Computed values

MgZn₂O₃ [P3m1, No. 156], P = 15 GPa
functional: r²SCAN
isotropic average of the lattice thermal conductivity tensor at 300 K: 27.84 W/m·K
phonon thermal conductivity perpendicular to the c-axis at 300 K: 30.62 W/m·K
c-axis κ_lat at 300 K: 22.28 W/m·K
isotopically pure lattice thermal conductivity κ_pure at 300 K, averaged over x, y and z: 29.59 W/m·K

Hf2TiSe6 [R-3], -1.5% biaxial strain in the (0001) plane
functional: rVV10
wavenumber of the lowest-lying optical phonon at the Brillouin zone centre (negative if imaginary): 54.24 cm^-1

HfTiMnCo [P4mm, No. 99]
functional: GGA-PBEsol
volume: 14 Å^3/atom

In2PtAg [P4/mmm]
functional: optB88-vdW
volume: 20 Å^3/atom

KICl₂ (potassium dichloroiodate(I)) [P6₃/mmc, No. 194]
functional: MACE-MPA-0 (machine-learned potential)
remark: without LO-TO splitting
maximum zone-center phonon frequency (no LO-TO splitting): 321 cm^-1

ScGaAlN₃ [I4mm, No. 107], P = 16 GPa
functional: r²SCAN
relative volume variation: -5.953 %

IrSbP [P2₁/c, No. 14]
functional: HSE12
calculated bandgap energy: 1.6 eV

Li₄NI [R3̄m, No. 166]
functional: LAK
remark: doubtful
hole effective mass m_h* harmonically averaged over directions: 1.049 mₑ

InBi (indium monobismuthide) [P4/nmm, No. 129]
functional: BEEF-vdW
DOS within ~0.4 eV of E_F: 0.419 states/eV per atom

FeBi₂ [Pnnm, No. 58]
functional: HSE
remark: doubtful: the cell isn't fully relaxed; without LO-TO splitting
maximum zone-center phonon frequency (no LO-TO splitting): 200 cm^-1

HfTi₂Ga [P4/mmm, No. 123]
functional: LDA
volume: 16 Å^3/atom

SrAu₂In [R3̄m, No. 166]
functional: GGA-PBEsol
DOS within ~0.2 eV of E_F: 0.435 states/eV per atom
mean Fermi speed: 8.858 10⁵ m/s
G_VRH: 23.14 GPa
Young's modulus E in the Hill approximation: 60.43 GPa
elastic stiffness coefficient c11: 118.1 GPa
elastic stiffness coefficient c12: 61.49 GPa

NbMnIrNi [Pmmm]
functional: MACE-MPA-0 (machine-learned potential)
enthalpy of formation: -0.3 eV per atom

LiThNSe [R-3m], +2.25% shear strain between [11-20] and [1-100]
functional: HSE
mean NN distance: 2.413 angstrom
minimum distance from Se to its nearest neighbors: 2.486 angstrom
distance from selenium to the furthest atom in its first coordination sphere: 2.614 angstrom

Sr₂AuN [R3̄m, No. 166]
functional: MS2
remark: doubtful: it includes the strain energy of another functional's geometry
enthalpy of formation: -0.6 eV per atom

CuGeP₂ [I4̄2d, No. 122]
functional: PET-OMAD-S (machine-learned potential)
bulk modulus B_0: 91 GPa